Within PET-MAD-S 1.6 (machine-learned potential), Si4Ge3C (P-43m) is found to have a highest phonon frequency at q = 0 for the cell used in the calculation of 585.0 cm-1 and a ΔE_mix vs. F-43m SiGe and F-43m SiC of 264.3 meV per atom.